DFT results

Q: What does DFT-r2SCAN give for Ca3ZrTiRuO9 (Amm2)?
A: The density of states within about 0.4 eV of the Fermi level is 0.124 states/eV per atom, the spin polarisation near the Fermi level is -90.34 % and the largest spin moment on one atom is 1.254 μB.